Q: What does DFT (r2SCAN) give for boron at an interstitial site (B_i) in baddeleyite (zirconium(IV) oxide)?
A: The nearest-neighbor B-O distance (charge state -3) is 1.53 Å.